[RPBE//rev-vdW-DF2] reaction Ti(N(CH3)2)2(NH)* → Ti(N(CH3)2)(NH)* + N(CH3)2* on N/Ti-terminated TiN(100): activation barrier from the adsorbed reactant = 1.83 eV
[r²SCAN on r²SCAN+rVV10 geometries] bare Ir(111) surface, C atom (in CH3; bonded to 3 H, and to Ir of the surface; one of 2 alike) of reacted GaMe3 (split into CH3Ga (on Ir) and 2 × CH3 (on Ir)), surface coverage 0.98 nm⁻² (remark: other products may be lower): Bader charge of C (ground state) = -0.22 e, Bader charge of C (with the core hole, counting its charge) = -1.09 e, adsorbate's gain of Bader electrons with the core hole (which overstates the charge transfer) = 0.74, range of the initial-state C 1s shifts over the like atoms (highest less lowest) = 0.06 eV
[LDA] perovskite SrSnO3, (001) film at +2% biaxial strain, space group Pnma, pseudocubic axes a ≤ b, single domain at 0 K and fixed strain (remark: not checked against measurements): mean static permittivity = 17.1, static permittivity normal to the film = 16.0, static permittivity along a = 17.7, static permittivity along b = 17.7, static permittivity along c = 16.0
[r²SCAN + T-matrix and Boltzmann transport] ZnInGaO₄ (IGZO) (space group R3m), Cr dopant on a Ga site, ordered approximant, 1e20 defects/cc, each with charge +1 and 2 unpaired e⁻, excl. free-carrier scattering, directional avg. (remark: this method missed its lab check on dopants that give free carriers; the defect's scattering is probably a little low; leaves out scattering by the defect's spin or reorientation; the real, disordered material conducts heat much less well): lattice thermal conductivity at 300 K (free paths limited by boundaries to 20 nm) = 5.51 W/(m K), lattice thermal conductivity at 300 K (free paths limited by boundaries to 100 nm) = 9.92 W/(m K), lattice thermal conductivity at 300 K (free paths limited by boundaries to 1000 nm) = 16.9 W/(m K)
[PBEsol] amorphous SiO₂ surface with 4.1 OH groups per nm², band of the Si-O stretch of OH bonded to Mo and Si (mixed with the motion of the slab's own bonds; one mode per cell) at the reacting site before the step O-H* + O-MoCl4* → (O)2MoCl3* + HCl (earlier: MoCl5 binds at O-H and loses Cl as HCl), cell covering 1.5 square nanometres (remark: such values missed their lab check in r2SCAN+rVV10; one small patch, and a learned potential made the glass; less sure, as it couples to atoms that were held): harmonic wavenumber = 811 cm-1
[RPBE//rev-vdW-DF2] Ni2Si (space group Pnma), (001) surface, outer planes as cut: Ni/Si/Ni/Ni at depths of 0.0/0.4/1.0/1.7 Å, axes: 5.0 × 3.7 × 7.0 Å (remark: not checked against measurements): work function = 4.36 eV [observed: Ni2Si (Pnma): work function = 4.94 eV]
[r²SCAN-D4//ωB97X-D3(BJ)] gas-phase dissociative ionization e⁻ + PhPO3H2 → C6H6O2P⁺ (SMILES O=[P](O)c1ccccc1) + OH + 2 e⁻, parent molecule: phenylphosphonic acid (remark: not checked against measurements): thermochemical threshold energy at 0 K = 11.73 eV
[r2SCAN] 4H-carborundum, Ir dopant on a Si site, at a hexagonal (h) Si lattice site, total spin moment 0 μB in the +1 charge state and 1 μB in the 0 charge state (remark: this method missed its lab check): transition level above valence band (+1/0) = 1.45 eV, transition level below conduction band (+1/0) = 1.16 eV